{"formula": "Sc2Te3", "sg": "C2/c, no. 15", "xc": "r²SCAN+rVV10 shifted to the HSE06 gap", "refractive index in the long-wavelength limit": 3.41, "electronic contribution to the dielectric constant": 11.6, "589 nm refractive index": 4.29, "double refraction at long wavelengths": 0.083, "birefringence Δn at 589 nm": 0.883, "direct-transition absorption onset at α = 1 × 10⁴ cm⁻¹ [eV]": 1.39}
{"formula": "AsClCu", "sg": "R-3m, no. 166", "xc": "r²SCAN+rVV10 shifted to the HSE06 gap", "refractive index in the long-wavelength limit": 2.99, "electronic contribution to the dielectric constant": 8.95, "589 nm refractive index": 2.84, "double refraction at long wavelengths": 0.162, "birefringence Δn at 589 nm": 0.731, "direct-transition absorption onset at α = 1 × 10⁴ cm⁻¹ [eV]": 1.09}